Calculated properties

Q: What does r²SCAN give for NbNiGa (space group F-43m)?
A: The density of states effective mass for electrons is 1.3 mₑ, the N<sub>C</sub> (300 K) is 3.9e+19 cm⁻³, the energy difference between the first and second conduction bands is 0.70 eV, the hole mass is 0.23 mₑ, the DOS effective mass m*<sub>DOS</sub> (holes) is 0.92 mₑ and the valence-band effective DOS at room temperature is 2.2e+19 cm⁻³.

Task: estimate the r²SCAN result for Y4AsSe3 (space group Pm-3m).
Answer: minimum Y–As interatomic distance 2.89 angstrom and minimum Y–Se interatomic distance 2.89 angstrom

Task: estimate the r2SCAN+rVV10 result for HgAsS<sub>2</sub>Br (space group P2<sub>1</sub>/m).
Answer: electron effective mass m<sub>e</sub>* along the b direction 0.065 mₑ, electron effective mass at 3° from the c axis 0.94 mₑ and electron effective mass at 3° from the normal to the bc plane 14 mₑ

Q: What does r2SCAN+rVV10 give for BaAu<sub>2</sub>VSe<sub>4</sub> (space group I222)?
A: The calculated E<sub>gap</sub> with SO coupling is 0.00 eV.

Q: What does r2SCAN+rVV10 give for Na<sub>2</sub>CeBiSe<sub>4</sub> (space group P2/m)?
A: The net magnetization is 0.12 μB per atom.

Task: estimate the r²SCAN result for KNaCrO<sub>4</sub> (space group P3m1).
Answer: density of states effective mass for electrons 18 mₑ, N<sub>C</sub> (300 K) 1.9e+21 cm⁻³, energy difference between the first and second conduction bands 0.00 eV, hole mass 5.6 mₑ, DOS effective mass m*<sub>DOS</sub> (holes) 11 mₑ and valence-band effective DOS at room temperature 9.5e+20 cm⁻³

Q: What does r²SCAN give for Sc<sub>3</sub>PtSi<sub>3</sub> (space group C2/m)?
A: The imaginary dielectric function ε<sub>2</sub> (interband only) at 0.5 eV is 62, the imaginary dielectric function ε<sub>2</sub> (interband only) at 0.75 eV is 48, the imaginary dielectric function ε<sub>2</sub> (interband only) at 1 eV is 30, the imaginary dielectric function ε<sub>2</sub> (interband only) at 1.25 eV is 15, the imaginary dielectric function ε<sub>2</sub> (interband only) at 1.5 eV is 15 and the imaginary dielectric function ε<sub>2</sub> (interband only) at 2 eV is 15.

Task: estimate the r²SCAN result for YPd<sub>2</sub>ZnGa<sub>2</sub> (space group P-3m1).
Answer: number of electrons in occupied 4d states per Y atom 2.0, normalized first moment of the occupied Y 4d projected density of states about E<sub>F</sub> -2.27 eV, number of electrons in occupied 4d states per Pd atom 9.3, normalized first moment of the occupied Pd 4d projected density of states about E<sub>F</sub> -3.58 eV, number of electrons in occupied 3d states per Zn atom 10 and normalized first moment of the occupied Zn 3d projected density of states about E<sub>F</sub> -7.60 eV

Q: What does r²SCAN give for CrNi14Al (space group P4/mmm)?
A: The Ni–Ni nearest-neighbor distance is 2.46 angstrom, the minimum Cr–Ni interatomic distance is 2.48 angstrom and the minimum Ni–Al interatomic distance is 2.48 angstrom.

Task: estimate the r²SCAN result for La<sub>2</sub>Ni<sub>2</sub>Si (space group Immm).
Answer: real permittivity ε′ at 633 nm -1.2 and imaginary permittivity ε″ at 633 nm 22

Task: estimate the r²SCAN result for Pr3Mn4Sn4 (space group Immm).
Answer: minimum Mn–Sn interatomic distance 2.78 angstrom and minimum Pr–Sn interatomic distance 3.26 angstrom

Q: What does r²SCAN give for ScInWO<sub>6</sub> (space group P-31c)?
A: The energy separation ΔE to the next valence band is 0.00 eV.

Q: What does r2SCAN+rVV10 give for C10H4N2S2 (space group P-1)?
A: The average C Bader charge is 0.14 e, the average H Bader charge is 0.14 e, the average N Bader charge is -1.28 e and the average S Bader charge is 0.32 e.

Task: estimate the r2SCAN+SOC result for barium nitridoborate (space group Immm).
Answer: spin splitting of the valence band 0.00 meV, α (VB spin splitting) 0.00 eV Å, spin splitting Δ<sub>CB</sub> 0.00 meV and conduction-band spin-splitting coefficient α 0.00 eV Å

Q: What does r²SCAN give for Na<sub>3</sub>Al(BO<sub>3</sub>)<sub>2</sub> (space group P-3m1)?
A: The energy separation ΔE to the next valence band is 0.37 eV.

Task: estimate the r²SCAN result for SrMg<sub>3</sub>Au<sub>2</sub> (space group P6/mmm).
Answer: σ<sub>abs</sub>/V for a small spherical nanoparticle in water at λ = 400–700 nm 24 μm²/μm³ and σ<sub>abs</sub>/V for a small spherical nanoparticle in water at λ = 700–1350 nm 2.6 μm²/μm³

Q: What does r²SCAN give for CaY<sub>3</sub>Se<sub>4</sub> (space group I4/mmm)?
A: The ρλ along the worst axis is 35.4 ×10⁻¹⁶ Ω m².

Q: What does r²SCAN give for YGaSi (space group P63/mmc)?
A: The electric field gradient (EFG) V<sub>zz</sub> at gallium nuclei is -0.79 ×10²¹ V/m², the EFG asymmetry parameter η at the Ga site is 0.00, the size of the Ga NMR quadrupolar coupling C<sub>Q</sub> is 3.28 MHz, the highest Ga NQR frequency is 1.64 MHz, the electric field gradient (EFG) V<sub>zz</sub> at silicon nuclei is -1.63 ×10²¹ V/m² and the EFG asymmetry parameter η at the Si site is 0.00.

Q: What does r²SCAN give for Ba3Bi2(PO4)4 (space group C2/c)?
A: The number of electrons in occupied 5p states per Ba atom is 6.0, the barium 5p band centre (filled states only, valence band top at zero) is -9.93 eV, the number of electrons in occupied 6s states per Bi atom is 1.8, the bismuth 6s band centre (filled states only, valence band top at zero) is -8.24 eV, the number of electrons in occupied 6p states per Bi atom is 1.3 and the bismuth 6p band centre (filled states only, valence band top at zero) is -4.02 eV.

Q: What does r2SCAN+U give for NaV<sub>2</sub>O<sub>5</sub> (space group Pmn2<sub>1</sub>)?
A: The E_above_hull is 0.0 meV atom⁻¹ and the crystal density is 3.48 g cm⁻³.
As measured, NaV2O5 (Pmn21) has a density of 3.47 g/cm³ (α', X-ray density from lattice constants).

Task: estimate the r²SCAN result for Sc<sub>2</sub>MgIr<sub>5</sub>B<sub>2</sub> (space group P4/mbm).
Answer: reflectance at a wavelength of 450 nm 49 %, reflectance at a wavelength of 550 nm 52 %, reflectance at a wavelength of 633 nm 52 % and reflectance at a wavelength of 650 nm 52 %

Q: What does r²SCAN give for MnIr<sub>4</sub>Al<sub>3</sub> (space group Pmmm)?
A: The E<sub>f</sub> is -0.91 eV atom⁻¹.

Q: What does r²SCAN give for CaNp4O12 (space group C2/m)?
A: The E<sub>f</sub> is -3.15 eV atom⁻¹.

Q: What does r²SCAN give for CuFe3Cr8S16 (space group P-4m2)?
A: The average Cu Bader charge is 0.60 e, the average Fe Bader charge is 1.15 e, the average Cr Bader charge is 1.41 e and the average S Bader charge is -0.96 e.

Q: What does r²SCAN give for Y<sub>5</sub>Sn<sub>3</sub>Se (space group P6<sub>3</sub>/mcm)?
A: The average Bader volume of Y is 17.7 Å^3, the average Bader volume of Sn is 42.1 Å^3 and the average Bader volume of Se is 27.2 Å^3.

Task: estimate the r²SCAN result for FeRh<sub>2</sub>Pt<sub>8</sub> (space group C2/m) (remark: metallic, and in good metals electrons carry most of the heat).
Answer: Pugh ratio (K/G) 2.65, longitudinal elastic wave velocity (v<sub>l</sub>) 4.53 km/s, sound velocity v<sub>T</sub> (shear mode) 2.27 km/s, average sound speed v<sub>avg</sub> 2.55 km/s, θ<sub>D</sub> 309 K and minimum lattice thermal conductivity κ<sub>min</sub> 0.84 W/(m K)

Q: What does r²SCAN give for Ca2As3 (space group P2/c)?
A: The average Bader volume of Ca is 14.3 Å^3 and the average Bader volume of As is 30.5 Å^3.

Q: What does r2SCAN+rVV10 give for SrCa2P (space group R-3m)?
A: The σ<sub>abs</sub>/V for a small spherical nanoparticle in water at λ = 400–700 nm is 30 μm²/μm³ and the σ<sub>abs</sub>/V for a small spherical nanoparticle in water at λ = 700–1350 nm is 16 μm²/μm³.

Task: estimate the r²SCAN result for Mg<sub>2</sub>Ag<sub>7</sub>InSb<sub>2</sub> (space group Cmmm).
Answer: plasma frequency 3.98 eV, root mean square (RMS) electron velocity on the Fermi surface 7.82 ×10⁵ m/s, figure of merit ρ<sub>0λ</sub> 26.8 ×10⁻¹⁶ Ω m², smallest intraband plasma frequency 3.12 eV, largest intraband plasma frequency 4.40 eV and ρ<sub>0λ</sub> along the best axis 23.1 ×10⁻¹⁶ Ω m²

Q: What does r²SCAN give for MoFe2ZnN (space group P4/mmm)?
A: The minimum Fe–N interatomic distance is 1.91 angstrom, the minimum Mo–N interatomic distance is 2.03 angstrom and the minimum Mo–Zn interatomic distance is 2.71 angstrom.

Q: What does r2SCAN+rVV10 give for BaCd<sub>2</sub>Sb<sub>2</sub> (space group P-3m1)?
A: The electron effective mass in the ab plane is 0.083 mₑ and the electron effective mass m<sub>e</sub>* along the c direction is 8.7 mₑ.

Q: What does r²SCAN give for Y<sub>6</sub>Pd<sub>2</sub>O (space group P2<sub>1</sub>/c)?
A: The average Y Bader charge is 1.20 e, the average Pd Bader charge is -2.81 e and the average O Bader charge is -1.58 e.